DFT results

## Li2IrCu (space group P-6m2)
r²SCAN results
electron-phonon resistivity at 300 K: 11.4 uOhm cm

## NiPdBe2 (space group P4/mmm)
r²SCAN results
electron-phonon resistivity at 300 K: 7.4 uOhm cm

## La2PdSn4 (space group Amm2)
r²SCAN results
electron-phonon resistivity at 300 K: 48.7 uOhm cm

## B2 TiRu
r²SCAN results
electron-phonon resistivity at 300 K: 5.2 uOhm cm

## Sc2IrPd (space group Fm-3m)
GGA-PBEsol results
electron-phonon resistivity at 300 K: 6.5 uOhm cm

## Ca2RhPdH6 (space group Fm-3m)
r²SCAN results
electron-phonon resistivity at 300 K: 6.3 uOhm cm

## MoSi2-type Ti2Pd
GGA-PBEsol results
electron-phonon resistivity at 300 K: 15.1 uOhm cm

## inverse perovskite Lu3InN
r²SCAN results
electron-phonon resistivity at 300 K: 22.9 uOhm cm

## CaZn2Al2 (space group I4/mmm)
GGA-PBEsol results
electron-phonon resistivity at 300 K: 8.3 uOhm cm

## Lu3Si3B2H (space group P-62m)
GGA-PBEsol results
electron-phonon resistivity at 300 K: 31.1 uOhm cm

## D023-ZrGa3 (space group I4/mmm)
r²SCAN results
electron-phonon resistivity at 300 K: 12.7 uOhm cm

## HfGeSe (space group P4/nmm)
GGA-PBEsol results
electron-phonon resistivity at 300 K: 19.3 uOhm cm

## Y4P3 (space group Pm-3m)
r²SCAN results
electron-phonon resistivity at 300 K: 65.6 uOhm cm

## Li2CuSn2 (space group I41/amd)
GGA-PBEsol results
electron-phonon resistivity at 300 K: 11.3 uOhm cm

## ScBe4P4 (space group P-3m1)
r²SCAN results
electron-phonon resistivity at 300 K: 43.9 uOhm cm

## YNb7Zn2 (space group P4/mmm)
r²SCAN results
electron-phonon resistivity at 300 K: 73.1 uOhm cm